At the RPBE//r2SCAN+rVV10 level, the reaction O-SiH3* + H2O → O-SiH2(OH)* + H2 (co-reactant's ligand exchange; following O-H* + SiH3(NiPr2) → O-SiH3* + HNiPr2; the grafted Si is bonded to two O of the surface) on hydroxylated monoclinic HfO₂(1̄11), with 2.3 terminal OH and 2.3 bridging OH per nm² (simulation cell of area 1.31 nm²) (remark: r2SCAN+rVV10 missed its lab check on barriers; a higher saddle may lie on the way; the barrier may be largely the molecule's release from another site) shows an energy barrier relative to the adsorbed reactants of 1.06 eV and a transition state energy ETS referenced to the non-interacting reactants of 0.36 eV.

At the HISS level, an O vacancy decorated with 2 H atoms in the interfacial region of orthorhombic HfO₂(100) on amorphous SiO₂ (d = 0.3 Å from interface 1, in the o-HfO₂ region) (remark: one site in one model; not checked against measurements) shows a passivation energy gain relative to 2 free H atoms (positive = bound), for charge 0 both with and without the added atoms of 5.11 eV and a binding energy (positive if bound) relative to 2 free H atoms (Fermi level at the CBM of orthorhombic HfO2) of 2.90 eV.

According to HSE06 on r2SCAN geometries, AlP (F-43m) with 6.25% of the P atoms replaced by Si (1.5×10²¹ cm⁻³) (periodic charge-neutral doping, pristine r2SCAN lattice constants, SOC not included) (remark: not checked against measurements; its carriers are neither clearly free nor bound; the valence band edge is ill-defined) has a dopant-induced energy shift of the lowest-lying state split from the valence-band edge of -0.424 eV, a spectral weight of the lowest sublevel of the split valence band edge of 29 %, a doping-induced shift of the second-lowest sublevel of the split valence band edge of 0.425 eV and a spectral weight w of the second-lowest-lying state split from the VB edge of 69 %.

According to HSE06-D3(BJ)//r2SCAN+rVV10, the ligand transfer F* + Al(CH3)2(OCH3) → OCH3* + AlF(CH3)2, which hands OCH3 to a top Zn atom (originally bonded to 4 F and 1 O) on F-terminated wurtzite ZnO(101̄0) with 11.9 F/nm² (cell area 1.34 nm²) (remark: r2SCAN+rVV10 missed its lab check on barriers; a higher saddle may lie on the way; a lower path may exist; other bonds change too; the surface is metastable, as it has a lower form) has a transition-state energy relative to the adsorbed products of 1.60 eV and an Ea,overall (largest rise from any state to a later one, incl. desorption) of 1.70 eV.

At the r2SCAN meta-GGA level, a defect pair of substitutional magnesium on the hafnium site and substitutional nitrogen on the oxygen site in HfZrO₄ in No. 7 (polar orthorhombic phase, Hf and Zr in alternate (001) planes, charge +2, at a 3-fold site of O, C1 symmetry, local vibrational mode: the highest of 2) shows a fraction of the mode's kinetic energy localized on the defect's N atom of 0.60, a normalized kinetic energy distribution (KED) weight in the mode for a neighboring O atom 1.35 Å away from the defect's N of 0.26 and a normalized kinetic energy distribution (KED) weight in the mode for a neighboring O atom 1.37 Å away from the defect's N of 0.14.

According to CCSD(T)//ωB97X-D3(BJ), the gas-phase reaction B(CH₃)₃ + HI → BI(CH₃)₂ + CH₄ has an enthalpy of reaction at 298 K of -75.1 kJ/mol.

According to rev-vdW-DF2 on r2SCAN+rVV10 geometries, one H2 molecule in glassy Y₂O₃ (at one cell's bottleneck, in a ring of 3 Y and 3 O atoms, centred 1.68 Å from the nearest atom of the undisturbed glass, closest contact H to O 1.62 Å) (remark: not checked against measurements; a learned potential made the glass; bonds of the glass change; for the intact gas, which may also react with the glass; counted from a lower form of the glass; a lower path may be missing) has an energy barrier for permeation from the gas phase to the highest saddle point on the most favourable path through the glass of 1.88 eV and an overall diffusion barrier along the optimal minimum-energy path (MEP) through the glass, referenced to the lowest-energy site of 1.81 eV.

According to r2SCAN meta-GGA, a defect pair of substitutional boron on the gallium site and the nitrogen vacancy in GaN (charge +3, Cs symmetry, local vibrational mode: the highest of 9) has an isotopic shift Δν in the harmonic approximation (¹⁰B relative to ¹¹B at the B atom of the defect) of 31.5 cm-1.

According to B3LYP-D4/C-PCM, the aqueous cleavage of the Si-O bond of Si(CH3)2(OH)-OSiH3 (a cluster model of a low-k organosilicate) by OH⁻ with N(CH3)4⁺ (3 further explicit waters, etchant at 1 mol/L, its parts already together, associative path) (remark: this method missed its lab check) has a free energy difference at 25 °C between the two points that fix the ωB97M-V barrier (upper minus lower) of 75.0 kJ/mol.

At the PBE0-D3(BJ)//ωB97X-D3(BJ) level, the precursor complex in the gas-phase ligand metathesis of MoI₄ with SiH(CH₃)₃ giving MoHI₃ and SiI(CH₃)₃ (on the triplet surface) (remark: not checked against measurements) shows a ΔH_298 with respect to the isolated reactants of -46.4 kJ/mol.

At the r2SCAN meta-GGA level, the metal with the most spin at an O vacancy holding one H (charge 0; with one electron trapped on metals) in low-density amorphous InGaZnO₄ (4.75 g/cm³) (remark: not checked against measurements; a learned potential made the glass; this method's Ga and In couplings were 30 to 70% too small in two measured radicals; the isotropic part lacks core polarization; such forms are almost never the stable ones; some sites may ionize in a larger cell; some sites have a separate and much higher structure than the next lower charge's) shows an isotropic ¹¹⁵In hyperfine coupling, mean over 18 sites where that is In of 5872 MHz, a lowest ¹¹⁵In Fermi contact hyperfine coupling over 18 sites where the metal in question is In of 2624 MHz, a ¹¹⁵In isotropic hyperfine constant A_iso (highest of the 18 sites at which that atom is In) of 7816 MHz, a 1σ of the ¹¹⁵In Fermi-contact hyperfine coupling across 18 sites where that is In of 1561 MHz, a ¹¹⁵In A_iso, averaged over the 10 sites where it is bonded to 3 O of 6711 MHz and a ¹¹⁵In A_iso, averaged over the 4 sites where it is bonded to 4 O of 5575 MHz.

According to rev-vdW-DF2, an ordered monolayer of the thiol C11H25NS (R-SH → RS* + H*, R = 11-aminoundecyl, H* on a surface anion) on pristine (110) surface of rutile TiO₂ (remark: this kind of calculation missed its lab check; sensitive to the slab's thickness; at one density or more, not every molecule is bonded to the surface; at one density or more, protons moved, so the layer isn't quite the equation's product) has a SAM packing density with the lowest energy per adsorbate (2.61 vs 3.49 vs 5.23) of 2.61 molecules/nm².

According to binary-encounter-Bethe (BEB) theory on G0W0 levels//ωB97X-D3(BJ), gaseous SbHCl2 (name: dichlorohydridoantimony) (remark: this method missed its lab check) has a total electron-impact ionization cross section at the peak of 11.9 Å².

According to optB88-vdW on rev-vdW-DF2 geometries, an ordered monolayer of the amine C8H19N (R-NH2 → RNH2*, R = octyl) on bare Au(111) (3.92 molecules per nm², 2 per cell) (remark: this kind of calculation missed its lab check; such changes were mostly too negative; noisy by about 0.05 eV; without the herringbone reconstruction; not every molecule is bonded to the surface) has a work function change upon coating of -1.69 eV.

According to r2SCAN meta-GGA, a Zn atom (bonded to 5 O; 3.18 Å from the defect) at interstitial H (charge -1; as H on metal; nearest metals In at 1.8 Å, In at 1.9 Å, Zn at 2.8 Å, Ga at 2.9 Å and Zn at 3.2 Å) in amorphous mixed oxide of indium, gallium and zinc in the atomic proportions 5:1:3 (remark: not checked against measurements; a learned potential made the glass; usually not the lowest form at this charge; without the cell's charged background, about 0.2 eV higher per unit of positive charge; with the core hole its sign may differ) has a Zn 1s binding energy shift without final-state effects, relative to the Zn average in the defect-free film of -0.04 eV and an initial-state Zn 1s core-level binding energy shift relative to the same atom in the defect-free structure of 0.17 eV.

According to LAK on r2SCAN geometries, an O atom (bonded to 1 Ga and 3 Zn; to 1 Ga and 2 Zn without the defect; 3.02 Å from the defect) at interstitial H (charge -1; as H on metal; nearest metals Zn at 1.7 Å, Zn at 1.7 Å, Zn at 2.8 Å, Zn at 3.1 Å and Ga at 3.2 Å) in amorphous Ga-Zn oxide (Ga:Zn = 1:1) (remark: such values missed their lab check; a learned potential made the glass; usually not the lowest form at this charge; the sign means little, as η is near 1) has a C_Q (e²qQ/h) of ¹⁷O of -2.97 MHz.